When BiLiSe2 (P4/mmm) is calculated with r²SCAN+rVV10, the ρ_calc is 6.44 g/cc, the decomposition energy (negative if stable) is 90 meV per atom, the E_coh is 3.13 eV atom⁻¹ and the N(E_F) is 0.02 per eV per atom. When Sn2Na2O3 (I213) is calculated with r²SCAN, the E_form is -1.52 eV atom⁻¹. When RbBrF6 (R-3m) is calculated with r²SCAN with independent particles and HSE06's gap, the ε_∞ (IPA) is 2.88, the ν_d is 22.5, the spread in the absorption edge across light polarizations is 0.00 eV and the absorption coefficient at 589 nm is 0.00 per μm. When copper monosulfide (P-6m2) is calculated with r²SCAN, the E_form is -0.28 eV atom⁻¹. Experiment gives CuS (covellite, P63/mmc) a formation enthalpy of -53.1 kJ/mol (298.15 K). We ran a calculation of effective masses (r²SCAN on HSE06's structure, without spin-orbit coupling) on LuLiO2 (I41/amd) and found that its smallest principal effective mass of holes is 0.826 m_e, its highest hole effective mass in any crystal direction is 11.497 m_e and its separation ΔE between the top valence band and the next lower band at the hole band edge is 0.00 eV. When AgNa2SbS3 (P21/m) is calculated with r²SCAN, the volume is 24.1 Å³ per atom. We ran r²SCAN on Al3ZnPd4 (P4/mmm) and found that its total magnetic moment per atom is 0.00 μB per atom. We ran r²SCAN+rVV10 on CoK2IO6 (I4/mmm) and found that its E_form is -1.11 eV atom⁻¹. When Sr3H3I2Br (Pmm2) is calculated with r²SCAN+rVV10, the total magnetic moment per atom is 0.00 μB per atom. When PuNi3-type Ir3Y is calculated with r²SCAN, the volume is 17.5 Å³ per atom. When sillenite-type bismuth silicon oxide is calculated with r²SCAN, the electron density-of-states effective mass is 2.26 m_e, the lightest principal electron mass is 0.84 m_e, the heaviest principal electron mass is 0.84 m_e, the energy of the next band above the CBM at the same k-point, relative to the CBM is 0.00 eV, the m*_DOS,h is 2.97 m_e and the smallest principal effective mass of holes is 1.67 m_e. As measured, Bi12SiO20 (I23) has an electron mass of 14 m_e (photocarrier kinetic response). We ran r²SCAN on MnP-type tungsten phosphide (spin-paired calculation) and found that its E_form is -0.39 eV atom⁻¹. We ran r²SCAN+rVV10, averaged at 300 K on scandium triiodide (R-3) and found that its mean hole effective mass m_h* is 1.14 m_e. When BaHg2Tl2 (P4/nmm) is calculated with PBEsol, the E_form is -0.34 eV atom⁻¹. We ran HSE06 on HfMgN2 (I41/amd) and found that its calculated bandgap is 1.76 eV. When Sn3Lu2Ca3O12 (Ia-3d) is calculated with r²SCAN, the ρ_calc is 5.91 g/cc and the E_coh is 5.68 eV atom⁻¹. We ran r²SCAN on defect chalcopyrite cadmium aluminum selenide and found that its E_form is -0.97 eV atom⁻¹. When CuMg (Pm-3m) (spin-paired calculation) is calculated with r²SCAN, the volume is 15.2 Å³ per atom. When PrPd2H2 (P6/mmm) is calculated with PBEsol, harmonic, the ω_max (PBEsol phonons) is 1394 1/cm, the PBEsol minimum phonon frequency ω_min (negative if imaginary, otherwise set to 0) is 0 1/cm, the PBEsol frequency of the lowest zone-center optical mode (imaginary given as negative) is 65 1/cm, the PBEsol mean vibrational frequency of hydrogen atoms is 846 1/cm, the DFT-PBEsol per-axis ⟨u²⟩^(1/2) of H at T = 298 K is 0.178 Å and the DFT-PBEsol per-axis ⟨u²⟩^(1/2) of H at T = 0 K is 0.1522 Å. When beta-Bi2Pd is calculated with r²SCAN+rVV10, for the best-conducting or the mean polarisation, the lowest plasmon excitation energy (polarization-averaged or polarized along the best-conducting direction) is 13.81 eV. We ran r²SCAN on PtBaC3 (R-3m) and found that its r2SCAN electron-phonon resistivity at 300 K in the lowest-resistivity direction is 4.34 μΩ cm. When BeSrO2 (R-3c) is calculated with r²SCAN, the total magnetic moment per atom is 0.00 μB per atom. When strontium hydride chloride (P4/nmm) is calculated with HSE06, the total magnetic moment per atom is 0.00 μB per atom. We ran HSE06 on BaSbS2F (Pc) and found that its calculated bandgap is 2.24 eV.